crystal  space group  functional  bulk elastic modulus [GPa]
Cu3In3Ga2P2S6  P-42c, no. 112  r²SCAN+rVV10  79
Be2SiON2  Pmc21, no. 26  r2SCAN meta-GGA  232